Relaxed structures from a DFT study of interstitial O near the interface of SiO2 on GaN(1-100)

They can include metastable forms and reference structures, such as a clean host or a free molecule. Learned potentials proposed many of the starting structures, and made any amorphous part.

A periodic cell (Ga80H4N80O70Si35), relaxed in r2SCAN:
269
Lattice="12.7344 0 0 0 10.3688 0 -0.7418 0.9081 25.2844" pbc="T T T"
N 10.922 4.704 0.395
Ga 10.939 2.733 0.585
Ga 10.964 7.94 0.643
Ga 1.415 8.047 0.627
N 10.882 9.895 0.648
N 1.496 10.036 0.612
Ga 1.437 2.797 0.691
N 7.739 4.611 0.693
N 1.427 4.749 0.667
N 4.605 4.846 0.653
Ga 7.78 8.023 0.682
Ga 4.625 2.886 0.808
Ga 4.581 8.069 0.819
N 4.653 10.02 0.834
Ga 7.766 2.702 0.945
N 7.733 9.994 0.9
Ga 12.55 0.239 1.501
Ga 9.371 5.364 1.53
Ga 12.508 5.423 1.458
N 12.541 2.187 1.571
Ga 2.994 5.48 1.601
N 9.38 7.312 1.622
N 12.568 7.373 1.594
Ga 9.383 0.212 1.727
Ga 3.017 0.283 1.701
N 3.014 2.233 1.686
N 9.441 2.155 1.719
Ga 6.21 5.429 1.656
N 2.946 7.421 1.678
N 6.204 7.374 1.673
Ga 6.184 0.269 1.839
N 6.147 2.205 1.832
N 12.536 4.776 3.335
Ga 12.542 2.814 3.412
N 3.004 4.801 3.434
N 9.391 4.767 3.399
Ga 12.562 7.999 3.425
N 12.562 9.963 3.378
Ga 3.001 2.846 3.505
Ga 9.414 2.816 3.515
N 6.201 4.795 3.49
Ga 2.976 8.018 3.503
Ga 6.218 7.997 3.508
Ga 9.406 7.965 3.461
N 9.399 9.922 3.528
N 3.002 9.974 3.507
Ga 6.191 2.847 3.606
N 6.195 9.944 3.612
Ga 1.38 5.414 4.326
Ga 10.981 5.409 4.335
Ga 1.385 0.237 4.375
Ga 11.006 0.21 4.396
N 1.387 2.191 4.374
N 4.576 2.191 4.448
N 7.819 2.179 4.442
N 10.997 2.167 4.413
Ga 4.59 5.433 4.381
Ga 7.82 5.414 4.378
N 1.384 7.365 4.402
N 4.595 7.376 4.382
N 7.824 7.358 4.404
N 11.003 7.36 4.411
Ga 4.58 0.24 4.455
Ga 7.819 0.222 4.455
Ga 1.388 2.808 6.214
Ga 10.977 2.809 6.24
N 1.387 4.764 6.171
N 4.609 4.775 6.212
N 7.822 4.771 6.213
N 10.968 4.768 6.18
Ga 1.41 7.996 6.233
Ga 4.627 8.002 6.211
Ga 7.845 8.001 6.237
N 1.399 9.948 6.216
N 11.002 9.943 6.246
Ga 4.592 2.825 6.263
Ga 7.816 2.82 6.266
Ga 11.019 7.992 6.265
N 4.59 9.951 6.271
N 7.82 9.952 6.277
N 2.983 2.164 7.123
N 6.205 2.183 7.146
Ga -0.193 5.402 7.123
Ga 2.991 5.395 7.088
Ga 6.222 5.415 7.112
N 3.022 7.346 7.088
N 6.235 7.364 7.099
Ga 6.201 10.6 7.147
N -0.184 2.152 7.158
N 9.397 2.177 7.195
Ga 9.403 5.406 7.156
N 9.433 7.361 7.188
Ga -0.158 10.567 7.195
Ga 2.98 10.587 7.155
Ga 9.414 10.589 7.182
N -0.123 7.356 7.261
Ga 2.982 2.78 8.949
N -0.248 4.738 8.937
N 2.994 4.726 8.909
N 6.228 4.772 8.941
Ga 3.102 7.996 8.894
Ga 6.265 8.021 8.923
Ga -0.211 2.78 8.984
Ga 6.203 2.826 8.973
Ga 9.374 2.822 9.036
N 9.387 4.774 8.997
Ga 9.453 8.003 9.032
N 2.98 9.934 8.987
N 6.195 9.969 8.968
N 9.403 9.958 9.021
Ga -0.093 7.985 9.138
N -0.157 9.921 9.051
N 4.596 2.172 9.84
Ga 1.367 5.319 9.793
Ga 4.609 5.436 9.77
N 4.694 7.377 9.774
N 1.39 2.106 9.852
Ga 7.797 5.404 9.921
N 7.83 7.358 9.869
Ga 4.581 10.592 9.88
Ga 7.771 10.621 9.886
N 7.764 2.208 9.959
N 10.954 2.177 9.976
Ga 10.952 5.391 9.973
N 1.7 7.229 9.989
N 11.046 7.35 10.04
Ga 1.425 10.508 10.024
Ga 10.984 10.583 9.971
N 2.409 7.272 11.364
Ga 1.307 2.804 11.622
Ga 4.532 2.878 11.623
N 1.175 4.72 11.591
N 4.533 4.832 11.58
Ga 4.392 8.047 11.589
Ga 7.71 8.03 11.66
N 4.473 9.983 11.701
N 7.691 9.98 11.686
Ga 7.681 2.856 11.817
Ga 10.911 2.858 11.811
N 7.744 4.802 11.778
N 10.853 4.803 11.825
N 10.936 9.946 11.799
Ga 10.976 7.996 11.89
N 1.353 10.009 11.924
Ga 2.816 5.483 12.264
N 2.931 2.33 12.517
Ga 6.075 5.431 12.596
N 6.078 7.382 12.567
Ga 6.08 10.562 12.648
Ga 9.281 10.582 12.621
N -0.212 2.163 12.678
N 6.041 2.173 12.715
N 9.297 2.152 12.66
N 9.283 7.424 12.683
Ga 1.408 8.208 12.661
Ga -0.254 5.383 12.755
Ga 9.284 5.439 12.833
Ga -0.27 10.581 12.822
Ga 2.983 10.725 12.796
N -0.28 7.304 13.147
H 9.318 2.434 13.643
O 2.95 7.798 13.719
O 2.806 4.738 13.921
Si 2.865 3.144 14.088
O 6.089 4.485 14.143
Si 6.264 8.008 14.227
O 6.04 9.589 14.184
O 9.159 9.777 14.225
Si 0.011 2.836 14.284
Si 5.744 2.937 14.308
O -0.306 4.399 14.288
Si 9.153 8.178 14.288
H 3.063 10.476 14.293
O -0.212 9.569 14.389
O 9.388 5 14.608
O 1.531 2.544 14.786
O 4.219 2.68 14.816
O 7.73 7.614 14.835
Si 12.084 8.058 14.818
O 5.172 7.153 15.04
O 11.714 1.919 15.129
O 10.494 7.734 15.073
Si 3.629 7.615 15.178
O 6.589 2.159 15.414
O 2.861 6.499 16.043
O 3.721 9.031 15.977
Si 9.31 4.682 16.184
O 10.377 3.54 16.614
O 7.867 4.076 16.572
Si 11.372 2.299 16.66
Si 7.244 2.622 16.809
O 8.272 1.414 17.026
Si -0.106 7.738 17.218
O 9.552 5.872 17.252
O 0.026 2.728 17.361
O 10.77 1.032 17.469
O 0.408 9.251 17.521
Si 2.599 6.5 17.639
Si 3.827 9.237 17.57
O 0.992 6.663 17.778
O 2.757 10.396 17.947
O 6.308 2.751 18.098
O 11.306 7.489 18.13
Si 9.311 1.062 18.179
O 3.422 7.785 18.204
O 5.253 9.63 18.226
O 3.157 5.18 18.363
Si 10.02 6.617 18.601
Si 1.328 10.008 18.611
O 8.929 10.045 18.842
Si 0.328 2.492 18.93
O 8.796 7.535 19.127
O 0.608 0.933 19.21
O 9.292 2.248 19.289
O 4.124 2.863 19.325
O 1.567 3.374 19.346
Si 3.01 4.005 19.47
Si 5.686 2.556 19.562
O 11.805 2.985 19.789
O 1.659 8.984 19.795
Si 5.561 9.858 19.82
O 10.386 5.692 19.912
Si 8.486 8.913 19.893
O 5.89 1.047 20.084
O 6.899 9.027 20.235
Si 10.441 2.425 20.424
O 6.351 3.515 20.694
O 4.219 9.47 20.663
O 3.118 7.135 20.925
Si 2.797 8.703 20.899
O 10.748 0.951 20.983
O 3.141 4.559 20.971
O 8.101 5.458 21.143
O 5.411 5.899 21.245
O 9.418 9.063 21.226
Si 9.698 5.157 21.291
O 9.918 3.554 21.446
Si 6.642 4.868 21.523
Si 3.817 5.867 21.585
O 12.037 9.023 21.769
Si 10.677 9.923 21.797
O 2.02 9.095 22.243
O 10.339 5.794 22.673
Si 0.529 9.29 22.83
O 6.67 4.7 23.145
O 0.314 10.886 23.14
O 3.463 5.806 23.171
O 10.541 10.409 23.326
O 2.654 0.892 23.848
O 8.239 11.064 23.819
O 8.277 6.597 23.938
O 5.456 11.085 23.891
Si 9.885 6.472 24.084
O 5.643 6.84 24.149
Si 6.903 5.855 24.247
O 0.471 8.426 24.19
Si 9.773 1.043 24.29
Si 1.123 1.293 24.271
O 10.134 2.605 24.354
O 0.821 2.858 24.372
Si 4.055 6.644 24.401
O 10.434 7.935 24.358
Si 6.889 1.189 24.543
Si 4.055 1.309 24.504
O 4.1 2.905 24.548
O 3.487 8.123 24.538
H 7.104 8.739 24.459
O 6.984 2.764 24.656
H 0.722 5.994 24.985

A periodic cell (Ga160H8N160O141Si70), relaxed in HSE06:
539
Lattice="12.7344 10.3688 0 -12.7344 10.3688 0 -0.7418 0.9081 25.2844" pbc="T T T"
N -1.837 4.711 0.419
N -1.838 15.076 0.417
Ga -1.825 2.737 0.596
Ga 1.387 8.048 0.64
N -11.268 10.049 0.607
N 1.468 10.037 0.616
Ga -1.828 13.103 0.596
N 4.575 15.21 0.633
Ga 1.399 18.426 0.607
Ga 1.408 2.808 0.699
N -5.02 4.616 0.7
N 1.4 4.759 0.685
N 4.583 4.848 0.678
Ga -1.804 7.943 0.659
Ga -4.999 8.024 0.696
Ga 7.743 8.025 0.697
N -1.882 9.897 0.651
N 10.857 9.897 0.655
Ga 1.406 13.165 0.686
N -5.018 14.986 0.712
N 1.399 15.118 0.669
Ga -1.795 18.311 0.651
Ga -8.181 8.063 0.806
Ga 4.554 8.07 0.829
N -8.109 10.019 0.834
N 4.625 10.021 0.834
Ga -8.136 13.258 0.822
Ga 4.596 13.252 0.804
N -5.036 9.993 0.909
N 7.703 9.995 0.905
Ga -5 13.072 0.948
Ga 7.735 13.07 0.936
Ga -0.211 0.247 1.501
Ga -3.397 5.369 1.541
Ga -0.253 5.431 1.475
Ga -0.214 10.613 1.5
Ga -3.39 15.737 1.545
Ga -0.248 15.798 1.468
N -0.221 2.196 1.577
Ga 2.968 5.488 1.615
N -3.398 7.317 1.624
N -0.196 7.381 1.603
N -0.221 12.562 1.574
Ga 2.969 15.854 1.594
N -3.385 17.686 1.622
N -0.178 17.751 1.585
Ga -6.563 5.43 1.653
Ga 6.183 5.434 1.675
N -6.576 7.373 1.688
N 2.921 7.428 1.688
N 6.169 7.378 1.692
Ga -3.387 10.587 1.724
Ga 9.351 10.588 1.723
Ga -9.744 10.658 1.697
Ga 2.99 10.658 1.698
N -3.327 12.53 1.727
N 9.406 12.532 1.721
N -9.749 12.608 1.692
N 2.984 12.607 1.684
N 2.922 17.796 1.674
Ga -6.584 10.641 1.842
Ga 6.154 10.644 1.836
N -6.616 12.579 1.842
N 6.117 12.581 1.831
N -0.226 15.159 3.346
Ga -0.225 2.826 3.416
N -3.391 4.778 3.412
N -0.234 4.788 3.35
N 2.97 4.811 3.447
Ga -0.212 8.012 3.429
N -0.209 9.977 3.377
Ga -0.222 13.197 3.413
N -3.38 15.147 3.416
N 2.972 15.183 3.433
Ga -0.198 18.378 3.421
N -0.204 20.343 3.375
Ga -3.363 2.826 3.516
Ga 2.968 2.856 3.51
Ga -9.791 8.027 3.502
Ga -6.578 8.001 3.524
Ga -3.392 7.974 3.46
Ga 2.941 8.031 3.509
Ga 6.167 8.006 3.525
Ga 9.358 7.975 3.459
N -3.384 9.932 3.524
N 9.354 9.932 3.522
N -9.766 9.984 3.502
N 2.967 9.988 3.503
Ga -3.36 13.194 3.52
Ga 2.968 13.228 3.502
N -6.574 15.172 3.507
N 6.152 15.174 3.492
N -6.585 9.95 3.613
N 6.152 9.955 3.608
Ga -6.58 13.223 3.614
Ga 6.151 13.225 3.604
Ga -1.796 5.421 4.338
Ga 1.347 5.43 4.337
Ga -1.784 15.79 4.343
Ga 1.354 15.8 4.338
N -1.775 2.18 4.404
N 1.356 2.205 4.376
Ga -4.968 5.424 4.388
Ga 4.551 5.444 4.4
N -8.195 7.389 4.425
N -4.975 7.368 4.419
N -1.789 7.37 4.379
N 1.351 7.382 4.403
N 4.545 7.39 4.413
N 7.773 7.368 4.411
Ga -11.38 10.618 4.371
Ga -1.774 10.596 4.378
Ga 1.351 10.623 4.368
Ga 7.774 10.601 4.449
Ga 10.965 10.592 4.378
N -4.954 12.556 4.448
N -1.77 12.553 4.409
N 1.358 12.579 4.376
N 7.776 12.559 4.443
Ga -4.955 15.793 4.391
Ga 4.548 15.813 4.4
N -1.772 17.74 4.383
N 1.358 17.75 4.411
Ga -8.193 10.616 4.46
Ga -4.964 10.597 4.454
Ga 4.543 10.622 4.454
N -8.194 12.57 4.457
N 4.539 12.576 4.454
Ga -1.799 2.826 6.229
Ga 1.36 2.831 6.213
N -4.978 4.785 6.227
N -1.811 4.781 6.185
N 1.356 4.787 6.184
N 4.562 4.792 6.233
Ga -1.797 8.01 6.215
Ga 1.361 8.019 6.231
Ga 4.551 8.018 6.248
Ga 7.77 8.011 6.243
N -11.365 9.97 6.211
N -1.789 9.964 6.217
N 1.364 9.976 6.207
N 10.952 9.96 6.218
Ga -1.793 13.199 6.234
Ga 1.362 13.207 6.215
N -4.963 15.151 6.226
N -1.793 15.155 6.195
N 1.365 15.162 6.189
N 4.558 15.166 6.237
Ga -1.775 18.375 6.228
Ga 1.373 18.384 6.248
Ga -8.189 8.015 6.267
Ga -4.981 8.008 6.256
N -8.188 9.965 6.274
N -4.976 9.96 6.276
N 4.547 9.97 6.268
N 7.762 9.962 6.269
Ga -8.18 13.206 6.272
Ga -4.963 13.197 6.27
Ga 4.552 13.213 6.269
Ga 7.766 13.201 6.266
N -0.22 2.183 7.143
Ga -3.384 5.418 7.147
Ga -0.232 5.421 7.123
Ga 2.948 5.427 7.115
N 6.159 7.374 7.134
Ga -0.211 10.609 7.147
Ga 2.946 10.612 7.15
N -9.786 12.558 7.136
N 2.95 12.567 7.141
Ga -6.562 15.792 7.133
Ga -3.372 15.787 7.149
Ga -0.215 15.793 7.144
Ga 2.951 15.8 7.136
Ga 6.163 15.795 7.15
N -3.364 17.739 7.149
N -6.588 7.376 7.168
N -3.376 7.371 7.152
N -0.219 7.374 7.161
N 2.95 7.38 7.158
Ga -9.786 10.603 7.16
Ga -6.583 10.601 7.163
Ga -3.373 10.603 7.157
Ga 6.153 10.609 7.151
Ga 9.365 10.602 7.152
N -6.569 12.559 7.158
N -3.375 12.559 7.182
N -0.215 12.563 7.151
N 6.162 12.566 7.158
N 9.355 12.558 7.177
N -0.197 17.744 7.198
N 2.953 17.751 7.2
Ga -0.206 20.967 7.151
N 2.949 4.781 8.944
Ga -0.233 2.822 8.965
N -3.392 4.778 8.988
N -0.248 4.777 8.957
Ga -6.592 8.009 9.008
Ga -3.373 8.011 8.983
Ga -0.215 8.015 8.996
Ga 2.95 8.02 8.999
Ga 6.157 8.014 8.962
N -9.777 9.96 8.988
N -6.587 9.959 8.986
N -3.383 9.968 8.987
N -0.212 9.965 8.976
N 2.952 9.967 8.975
N 6.146 9.964 8.97
N 9.354 9.966 8.982
Ga -9.777 13.191 8.957
Ga -6.565 13.198 8.984
Ga -3.39 13.197 9.021
Ga -0.225 13.204 8.978
Ga 2.959 13.207 8.964
Ga 6.164 13.208 8.988
Ga 9.339 13.198 9.015
N -3.377 15.148 8.991
N -6.553 15.151 8.967
N -0.22 15.16 8.988
N 2.955 15.164 8.969
N 6.167 15.161 8.989
Ga -3.36 18.38 8.979
N -0.205 20.324 8.983
Ga -0.179 18.377 9.051
Ga 2.958 18.385 9.057
N 1.362 2.157 9.838
Ga 1.345 5.432 9.847
Ga 4.565 5.425 9.826
N 7.764 7.354 9.845
N -1.804 2.192 9.933
Ga -4.97 5.401 9.935
Ga -1.817 5.406 9.94
N -4.972 7.354 9.864
N -1.789 7.362 9.938
N 1.362 7.379 9.95
N 4.56 7.376 9.888
Ga -11.356 10.565 9.929
Ga -8.184 10.58 9.906
Ga -4.995 10.616 9.878
Ga -1.79 10.604 9.906
Ga 1.375 10.588 9.919
Ga 4.547 10.597 9.887
Ga 7.737 10.619 9.863
Ga 10.947 10.601 9.901
N -8.169 12.539 9.85
N 1.368 12.549 9.855
N -1.799 12.565 9.94
N 4.564 12.555 9.861
N 7.737 12.575 9.945
Ga -4.964 15.768 9.921
Ga -1.804 15.775 9.949
Ga 1.37 15.819 9.907
Ga 4.558 15.805 9.878
N -1.779 17.729 9.943
N -8.184 7.388 9.985
N -4.994 12.574 9.95
N 1.401 17.765 10.078
Ga 1.353 2.838 11.613
N 1.315 4.786 11.646
N 4.578 4.772 11.623
Ga 7.772 8.028 11.63
Ga -8.173 13.192 11.647
Ga 1.377 13.228 11.639
Ga -4.958 8.024 11.651
Ga 4.602 8.032 11.718
N -1.785 9.944 11.718
N 1.38 9.932 11.737
N 10.951 9.946 11.714
N -8.203 9.962 11.734
N -5.009 9.971 11.678
N 4.535 9.958 11.703
N 7.72 9.973 11.661
Ga 4.55 13.205 11.667
N 1.362 15.194 11.713
N 4.562 15.164 11.679
Ga -1.799 2.842 11.769
N -4.952 4.769 11.794
N -1.844 4.788 11.793
Ga -1.783 7.994 11.768
Ga 1.338 8.003 11.818
N -11.343 9.934 11.761
Ga -5.02 13.199 11.811
Ga -1.792 13.21 11.779
Ga 7.709 13.197 11.808
N -4.948 15.143 11.782
N -1.83 15.159 11.803
Ga -1.771 18.367 11.762
Ga -8.155 8.023 11.852
Ga 1.417 18.381 12.014
Ga 2.956 5.342 12.513
N -9.791 12.624 12.513
N 2.948 12.58 12.516
N -0.174 2.134 12.614
N -6.48 7.327 12.615
N 3.005 7.292 12.618
N 6.227 7.335 12.586
N -3.41 7.403 12.649
Ga 6.13 10.544 12.649
Ga -3.403 10.571 12.596
Ga 9.325 10.577 12.574
N -3.398 12.507 12.639
N -0.164 12.507 12.617
N 9.334 12.508 12.629
Ga -6.598 15.746 12.619
N -3.412 17.787 12.629
Ga -0.218 5.364 12.715
Ga -6.596 10.54 12.67
Ga -0.2 10.533 12.689
Ga -9.774 10.633 12.725
Ga 2.961 10.582 12.724
N -6.644 12.505 12.726
N 6.091 12.504 12.724
Ga -0.212 15.732 12.743
Ga 6.146 15.737 12.655
Ga 2.984 15.772 12.652
Ga -0.206 20.906 12.691
Ga -3.401 5.421 12.825
Ga -3.398 15.806 12.807
N -0.228 7.316 12.871
N -0.237 17.687 12.9
N 3.109 17.731 13.105
H -3.369 12.782 13.621
H 9.361 12.776 13.613
O 2.861 7.772 13.967
O 2.866 4.533 14.106
Si -9.85 13.308 14.142
O 2.884 14.804 14.147
Si 0.028 2.772 14.237
O -0.224 4.346 14.223
Si 6.381 7.974 14.228
O -6.62 9.53 14.19
O 6.089 9.537 14.168
O -3.531 9.752 14.19
O 9.183 9.774 14.171
H -9.846 10.308 14.209
H 2.965 10.323 14.227
Si 0.042 13.129 14.245
Si 2.897 13.218 14.156
O -0.183 14.708 14.245
O -6.734 14.791 14.154
O 6.002 14.766 14.184
Si -3.506 18.551 14.23
Si -6.342 7.961 14.26
Si -3.482 8.159 14.257
O -0.219 9.602 14.261
Si -6.984 13.228 14.32
Si 5.762 13.198 14.335
O -0.221 19.973 14.262
Si -0.531 8.056 14.505
Si -0.581 18.437 14.506
O -3.352 4.996 14.608
O -3.313 15.412 14.59
O 1.512 2.368 14.775
O 1.51 12.666 14.783
O 4.276 12.723 14.818
O -8.481 12.798 14.809
O -7.51 7.079 14.949
O -4.882 7.599 14.889
O 7.84 7.611 14.852
O -2.083 7.714 14.913
Si 3.646 17.843 14.883
O -2.126 18.113 14.918
O 5.287 7.066 14.987
O -1.057 1.917 15.071
O -1.078 12.313 15.069
Si 3.78 7.505 15.308
O 6.667 12.51 15.448
O -6.1 12.545 15.451
O -9.044 8.908 15.679
O 0.221 7.395 15.777
O 2.858 16.81 15.837
O 0.156 17.751 15.758
O 3.906 8.937 16.042
Si -3.411 4.68 16.185
O 3.106 6.386 16.224
Si -3.413 15.1 16.163
O -4.87 14.524 16.531
Si -1.359 2.288 16.61
O -2.368 3.513 16.585
Si -1.387 12.695 16.602
O -2.378 13.936 16.589
O 7.878 14.466 16.609
Si -5.515 13.099 16.846
Si 7.281 13 16.851
O 8.316 11.807 17.088
O -4.542 11.881 17.185
O 0.026 2.744 17.289
O -3.118 5.854 17.256
Si -8.843 9.154 17.285
O -0.005 13.119 17.306
O -3.169 16.268 17.253
Si 0.144 7.59 17.399
O -1.998 11.427 17.385
O 10.814 11.387 17.438
Si 0.087 17.94 17.378
Si 2.781 16.774 17.467
O 0.499 9.152 17.627
Si 3.964 9.218 17.626
O -9.951 10.28 17.645
O 0.392 19.511 17.6
Si 2.846 6.45 17.817
O 2.853 10.357 17.906
O 1.24 16.941 17.923
O 1.256 6.6 18.048
O -9.111 7.698 17.96
O -7.455 9.624 17.998
O 6.333 13.101 18.136
O -6.505 13.358 18.082
O 3.406 15.452 18.146
O -1.243 7.305 18.152
Si 9.385 11.441 18.201
Si -3.394 11.476 18.198
O -1.265 17.636 18.185
O 3.619 7.784 18.317
O 5.36 9.664 18.296
O 3.472 5.16 18.531
Si -11.299 9.976 18.489
Si -2.6 6.556 18.608
Si 1.438 10.005 18.612
Si -2.646 16.925 18.626
Si 0.428 2.497 18.83
O -3.707 10.052 18.806
Si 0.407 12.888 18.848
O 8.996 10.063 18.872
O 1.657 3.434 19.149
O -3.772 7.54 19.111
O -11.934 11.322 19.063
O 0.719 11.336 19.111
O 1.669 13.788 19.137
O -3.804 17.923 19.148
O -3.311 12.631 19.327
O 9.429 12.626 19.305
O 4.187 13.221 19.432
Si 3.108 14.402 19.353
Si 3.09 3.957 19.543
O -8.588 13.123 19.509
Si -7.087 9.853 19.587
Si -6.991 12.924 19.552
Si 5.75 12.898 19.616
O 1.854 19.38 19.689
O -0.776 2.941 19.787
Si -4.172 8.915 19.83
O 1.795 9.059 19.846
O -6.637 11.384 19.819
O -0.788 13.352 19.811
O -2.282 5.643 19.934
Si 8.583 8.919 19.916
Si 5.654 9.842 19.896
O -2.348 15.985 19.934
O -5.787 8.973 20.029
O 5.962 11.4 20.159
O 6.997 9.008 20.274
Si -2.148 2.418 20.43
Si -2.151 12.787 20.445
O -8.403 9.595 20.515
O 6.449 13.837 20.735
Si -9.793 8.81 20.844
O 4.327 9.429 20.753
O -6.327 13.786 20.758
O 3.106 15.095 20.801
O 3.341 17.641 20.944
O 3.058 4.516 21.049
O 3.166 7.116 20.976
Si 2.882 8.694 20.965
O -1.851 11.303 20.976
O 10.868 11.311 20.986
O -4.558 5.4 21.162
O -3.31 9.112 21.204
O 9.501 9.077 21.247
O -4.615 15.736 21.167
O 5.479 16.204 21.233
Si -2.962 5.122 21.319
O 5.391 5.771 21.268
Si -3.015 15.469 21.326
O -2.664 3.535 21.466
O -2.695 13.887 21.489
Si 6.713 15.2 21.545
Si 3.883 16.277 21.536
Si 3.801 5.809 21.629
Si -6.076 15.162 21.563
O -0.691 8.989 21.799
Si -2.028 9.925 21.798
O -0.626 19.398 21.774
Si -1.979 20.303 21.817
O -10.633 9.209 22.152
O 2.046 9.06 22.282
O -2.379 5.784 22.713
O -2.416 16.144 22.706
Si 0.546 9.258 22.847
Si 0.622 19.699 22.795
O -12.403 10.91 23.12
O 0.313 10.852 23.149
O 3.487 16.167 23.113
O 3.449 5.778 23.212
O -6.035 15.061 23.186
O 6.723 15.066 23.165
O -2.217 10.431 23.313
O 10.554 10.429 23.335
O -4.524 11.05 23.836
O 8.225 11.048 23.834
O -7.305 11.088 23.897
O 5.434 11.078 23.897
O -10.1 11.29 23.863
O 2.634 11.267 23.853
O -4.46 6.618 23.96
O -4.469 16.992 23.97
Si -2.855 6.477 24.109
O -7.102 6.821 24.137
Si -2.863 16.841 24.108
O 5.625 6.826 24.153
O 0.478 8.405 24.209
O 0.579 18.832 24.151
Si -5.829 5.865 24.258
Si -2.991 11.41 24.294
Si 9.756 11.41 24.297
Si -11.631 11.685 24.275
Si 1.101 11.652 24.275
Si -5.837 16.235 24.27
O -2.637 2.603 24.372
O 0.791 2.875 24.38
Si 4.041 6.633 24.426
O -2.305 7.936 24.38
O -2.643 12.971 24.372
O 0.786 13.213 24.373
Si 4.042 16.994 24.373
O -2.284 18.292 24.376
O -9.251 8.103 24.527
H -5.707 8.743 24.465
H 7.036 8.744 24.467
Si 6.869 11.544 24.546
Si -8.697 11.688 24.516
Si 4.036 11.675 24.507
O 4.081 13.268 24.549
O 3.48 8.109 24.556
Si -5.872 11.547 24.553
O -8.644 13.28 24.565
O -5.775 13.118 24.67
O 6.956 13.116 24.658
H 0.694 6.007 25.006
H 0.69 16.362 24.988
